Calculations on holes in baddeleyite titanium dioxide with r2SCAN with spin–orbit coupling yield a Seebeck coefficient α for a doping density of 1e+18/cm³ at 900 K of 806 μV K⁻¹, a Seebeck coefficient α for a doping density of 1e+19/cm³ at 900 K of 608 μV K⁻¹, a Seebeck coefficient α for a doping density of 1e+20/cm³ at 900 K of 410 μV K⁻¹ and a Seebeck coefficient α for a doping density of 1e+21/cm³ at 900 K of 216 μV K⁻¹.
Calculations on conduction-band electrons in C2 Co1 Sc1 (space group No. 129) with r2SCAN with spin–orbit coupling (remark: The undoped crystal's own electrons and holes change the coefficient by 10 μV/K or more up to 10²¹ per cm³ at 300 K, up to 10²¹ at 600 K and up to 10²¹ at 900 K, and the second set's often at heavier doping and lower temperature too. Those values hang on the overlap, and on giving electrons and holes the same relaxation time. r2SCAN can close a real gap) yield a Seebeck coefficient α for a doping density of 1e+18/cm³ at 900 K of -14 μV K⁻¹, a Seebeck coefficient α for a doping density of 1e+19/cm³ at 900 K of -14 μV K⁻¹, a Seebeck coefficient α for a doping density of 1e+20/cm³ at 900 K of -14 μV K⁻¹ and a Seebeck coefficient α for a doping density of 1e+21/cm³ at 900 K of -20 μV K⁻¹.
With HSE06 with spin–orbit coupling, we obtain for electrons in Sr2Mg(BO3)2 (space group R-3m) a Seebeck coefficient α for a doping density of 1e+18/cm³ at 900 K of -554 μV K⁻¹, a Seebeck coefficient α for a doping density of 1e+19/cm³ at 900 K of -357 μV K⁻¹ and a Seebeck coefficient α for a doping density of 1e+20/cm³ at 900 K of -173 μV K⁻¹.
Calculations on holes in cubic perovskite cesium cadmium fluoride (space group No. 221) with HSE06 with spin–orbit coupling yield a Seebeck coefficient α for a doping density of 1e+18/cm³ at 900 K of 784 μV K⁻¹, a Seebeck coefficient α for a doping density of 1e+19/cm³ at 900 K of 586 μV K⁻¹, a Seebeck coefficient α for a doping density of 1e+20/cm³ at 900 K of 387 μV K⁻¹ and a Seebeck coefficient α for a doping density of 1e+21/cm³ at 900 K of 188 μV K⁻¹.
Calculations on holes in Cu2HgSnTe4 (space group I-42m) with r2SCAN with spin–orbit coupling (remark: The undoped crystal's own electrons and holes change the coefficient by 10 μV/K or more up to 10²⁰ per cm³ at 300 K, up to 10²⁰ at 600 K and up to 10²⁰ at 900 K, and the second set's often at heavier doping and lower temperature too. Those values, of which some even have their sign reversed, hang on the overlap, and on giving electrons and holes the same relaxation time. r2SCAN can close a real gap. HSE06 gives these bands a gap of 0.19 eV) yield a Seebeck coefficient α for a doping density of 1e+18/cm³ at 900 K of -23 μV K⁻¹, a Seebeck coefficient α for a doping density of 1e+19/cm³ at 900 K of -19 μV K⁻¹, a Seebeck coefficient α for a doping density of 1e+20/cm³ at 900 K of 29 μV K⁻¹ and a Seebeck coefficient α for a doping density of 1e+21/cm³ at 900 K of 95 μV K⁻¹.
With r2SCAN with spin–orbit coupling, we obtain for conduction-band electrons in ordered Mg0.5Hg0.5Se (space group No. 156) (remark: The undoped crystal's own electrons and holes change the coefficient by 10 μV/K or more up to 10¹⁸ per cm³ at 900 K, and the second set's often at heavier doping and lower temperature too. Those values hang on the gap, and on giving electrons and holes the same relaxation time. r2SCAN usually makes a gap too narrow. HSE06 gives these bands a gap of 1.03 eV) a Seebeck coefficient α for a doping density of 1e+18/cm³ at 900 K of -309 μV K⁻¹ and a Seebeck coefficient α for a doping density of 1e+19/cm³ at 900 K of -168 μV K⁻¹.
Calculations on holes in lanthanum ditelluride (space group No. 129) with r2SCAN with spin–orbit coupling (remark: The undoped crystal's own electrons and holes change the coefficient by 10 μV/K or more up to 10²⁰ per cm³ at 300 K, up to 10²¹ at 600 K and up to 10²¹ at 900 K, and the second set's often at heavier doping and lower temperature too. Those values hang on the overlap, and on giving electrons and holes the same relaxation time. r2SCAN can close a real gap) yield a Seebeck coefficient α for a doping density of 1e+18/cm³ at 900 K of 3 μV K⁻¹, a Seebeck coefficient α for a doping density of 1e+19/cm³ at 900 K of 3 μV K⁻¹, a Seebeck coefficient α for a doping density of 1e+20/cm³ at 900 K of 3 μV K⁻¹ and a Seebeck coefficient α for a doping density of 1e+21/cm³ at 900 K of 0 μV K⁻¹.
Calculations on holes in Be3 Se4 Zn1 (space group No. 215) with HSE06 with spin–orbit coupling yield a Seebeck coefficient α for a doping density of 1e+18/cm³ at 900 K of 668 μV K⁻¹, a Seebeck coefficient α for a doping density of 1e+19/cm³ at 900 K of 470 μV K⁻¹, a Seebeck coefficient α for a doping density of 1e+20/cm³ at 900 K of 278 μV K⁻¹ and a Seebeck coefficient α for a doping density of 1e+21/cm³ at 900 K of 124 μV K⁻¹.
With HSE06, we obtain for electrons in DyAgTe2 (space group P-421m) a Seebeck coefficient α for a doping density of 1e+18/cm³ at 900 K of -665 μV K⁻¹, a Seebeck coefficient α for a doping density of 1e+19/cm³ at 900 K of -468 μV K⁻¹, a Seebeck coefficient α for a doping density of 1e+20/cm³ at 900 K of -278 μV K⁻¹ and a Seebeck coefficient α for a doping density of 1e+21/cm³ at 900 K of -128 μV K⁻¹.
With r2SCAN with spin–orbit coupling, we obtain for holes in Er1 K1 S2 (space group No. 166) a Seebeck coefficient α for a doping density of 1e+18/cm³ at 900 K of 703 μV K⁻¹, a Seebeck coefficient α for a doping density of 1e+19/cm³ at 900 K of 505 μV K⁻¹, a Seebeck coefficient α for a doping density of 1e+20/cm³ at 900 K of 312 μV K⁻¹ and a Seebeck coefficient α for a doping density of 1e+21/cm³ at 900 K of 149 μV K⁻¹.
Calculations on holes in Ca1 O6 Sn1 Te1 (space group No. 163) with HSE06 with spin–orbit coupling (remark: The holes are so heavy that they may hop rather than move in bands, which the calculation assumes) yield a Seebeck coefficient α for a doping density of 1e+18/cm³ at 900 K of 877 μV K⁻¹, a Seebeck coefficient α for a doping density of 1e+19/cm³ at 900 K of 679 μV K⁻¹, a Seebeck coefficient α for a doping density of 1e+20/cm³ at 900 K of 481 μV K⁻¹ and a Seebeck coefficient α for a doping density of 1e+21/cm³ at 900 K of 284 μV K⁻¹.
Calculations on holes in ScZrTaO6 (space group P42nm) with HSE06 with spin–orbit coupling yield a Seebeck coefficient α for a doping density of 1e+18/cm³ at 900 K of 717 μV K⁻¹, a Seebeck coefficient α for a doping density of 1e+19/cm³ at 900 K of 518 μV K⁻¹, a Seebeck coefficient α for a doping density of 1e+20/cm³ at 900 K of 322 μV K⁻¹ and a Seebeck coefficient α for a doping density of 1e+21/cm³ at 900 K of 142 μV K⁻¹.